Simulation summary

Calculations on amorphous Ge8Se92 with r2SCAN with HSE06's shift (remark: a learned potential made the glass) yield a n(1550 nm) of 2.578. Calculations on amorphous Te61S24As15 with r2SCAN with HSE06's shift (remark: a learned potential made the glass) yield a n(1550 nm) of 4.364. Calculations on amorphous Se50Sb20Te16Ge14 with r2SCAN with HSE06's shift (remark: a learned potential made the glass) yield a n(1550 nm) of 3.079. With r2SCAN with HSE06's shift, we obtain for amorphous Ge50S31Sb13Sn6 (remark: a learned potential made the glass) a n(1550 nm) of 4.431. With r2SCAN with HSE06's shift, we obtain for amorphous Ge40Se32S28 (remark: a learned potential made the glass) a n(1550 nm) of 2.592. With r2SCAN with HSE06's shift, we obtain for amorphous Se55S40P5 (remark: a learned potential made the glass) a n(1550 nm) of 2.360. Calculations on amorphous Te67Si17Ge16 with r2SCAN with HSE06's shift (remark: a learned potential made the glass) yield a n(1550 nm) of 3.582. Calculations on amorphous Te45Ge21Se19Sb15 with r2SCAN with HSE06's shift (remark: a learned potential made the glass) yield a n(1550 nm) of 3.901. With r2SCAN with HSE06's shift, we obtain for amorphous Ge0.25Te0.25S0.5 (remark: a learned potential made the glass) a n(1550 nm) of 2.616. Calculations on amorphous S59Si27Ag14 with r2SCAN with HSE06's shift (remark: a learned potential made the glass) yield a n(1550 nm) of 2.166. With r2SCAN with HSE06's shift, we obtain for amorphous Sb35As5Se48Te12 (remark: a learned potential made the glass) a n(1550 nm) of 3.605. With r2SCAN with HSE06's shift, we obtain for amorphous Si0.3Te0.5Se0.2 (remark: a learned potential made the glass) a n(1550 nm) of 2.760. With r2SCAN with HSE06's shift, we obtain for amorphous S62Ga20Ge18 (remark: a learned potential made the glass) a n(1550 nm) of 2.227. With r2SCAN with HSE06's shift, we obtain for amorphous P8Se92 (remark: a learned potential made the glass) a n(1550 nm) of 2.651. With r2SCAN with HSE06's shift, we obtain for amorphous Ge50S31As13Sn6 (remark: a learned potential made the glass) a n(1550 nm) of 4.169. Calculations on amorphous As0.3Te0.5Se0.2 with r2SCAN with HSE06's shift (remark: a learned potential made the glass) yield a n(1550 nm) of 4.100.